Simulation summary

DFT (r2SCAN) run on LaAu4Sb (F-43m) finished: field gradient Vzz (Au) = -22.8 ×10²¹ V/m², field gradient's asymmetry (Au) = 0.00, quadrupole coupling size (Au) = 301 MHz, highest NQR line (Au) = 151 MHz
DFT (r2SCAN) run on Ga2AuCa (Cmcm) finished: field gradient Vzz (Au) = -8.34 ×10²¹ V/m², field gradient's asymmetry (Au) = 0.43
DFT (r2SCAN) run on IrCr2C (R3m) finished: field gradient Vzz (Ir) = -8.56 ×10²¹ V/m², field gradient's asymmetry (Ir) = 0.01, quadrupole coupling size (Ir) = 169 MHz, highest NQR line (Ir) = 84.4 MHz
DFT (r2SCAN) run on Cs3CaHg2F9 (P-3m1) finished: field gradient Vzz (Hg) = -0.123 ×10²¹ V/m², field gradient's asymmetry (Hg) = 0.00
DFT (r2SCAN) run on TaIrZn2 (Pmmn) finished: field gradient Vzz (Ir) = -20.9 ×10²¹ V/m², field gradient's asymmetry (Ir) = 0.32
DFT (r2SCAN) run on Zn5AuTi4 (C2/m) finished: field gradient Vzz (Au) = -19.8 ×10²¹ V/m², field gradient's asymmetry (Au) = 0.93, quadrupole coupling size (Au) = 262 MHz, highest NQR line (Au) = 149 MHz
DFT (r2SCAN) run on PdAgAu2 (P4/mmm) finished: field gradient Vzz (Au) = 3.22 ×10²¹ V/m², field gradient's asymmetry (Au) = 0.00, quadrupole coupling size (Au) = 42.5 MHz, highest NQR line (Au) = 21.3 MHz
DFT (r2SCAN) run on ZnIr2TiLa (I-4m2) finished: field gradient Vzz (Ir) = -23.1 ×10²¹ V/m², field gradient's asymmetry (Ir) = 0.57, quadrupole coupling size (Ir) = 455 MHz, highest NQR line (Ir) = 240 MHz
DFT (r2SCAN) run on IrLaCaSr2 (P4/mmm) finished: field gradient Vzz (Ir) = 20.6 ×10²¹ V/m², field gradient's asymmetry (Ir) = 0.00, quadrupole coupling size (Ir) = 405 MHz, highest NQR line (Ir) = 203 MHz
DFT (r2SCAN) run on PtIrRuV (Pmmm) finished: field gradient Vzz (Ir) = 5.03 ×10²¹ V/m², field gradient's asymmetry (Ir) = 0.54, quadrupole coupling size (Ir) = 99.3 MHz, highest NQR line (Ir) = 52.0 MHz
DFT (r2SCAN) run on IrYbF7 (P21) finished: field gradient Vzz (Ir) = -37.8 ×10²¹ V/m², field gradient's asymmetry (Ir) = 0.08, quadrupole coupling size (Ir) = 746 MHz, highest NQR line (Ir) = 374 MHz
DFT (r2SCAN) run on Pt7TiGe2 (I4/mmm) finished: field gradient Vzz (Ge) = -0.21 ×10²¹ V/m²
DFT (r2SCAN) run on Au2Pd8Fe (C2/m) finished: field gradient Vzz (Au) = -1.04 ×10²¹ V/m², field gradient's asymmetry (Au) = 0.77, quadrupole coupling size (Au) = 13.8 MHz, highest NQR line (Au) = 7.53 MHz
DFT (r2SCAN) run on Sr3Ag3Au (C2/m) finished: field gradient Vzz (Au) = 16.5 ×10²¹ V/m², field gradient's asymmetry (Au) = 0.39, quadrupole coupling size (Au) = 219 MHz, highest NQR line (Au) = 112 MHz
DFT (r2SCAN) run on Al3IrMg3Si2 (P-62m) finished: field gradient Vzz (Si) = -0.01 ×10²¹ V/m²
DFT (r2SCAN) run on ScIrGe (Pnma) finished: field gradient Vzz (Ir) = -14.0 ×10²¹ V/m², field gradient's asymmetry (Ir) = 0.66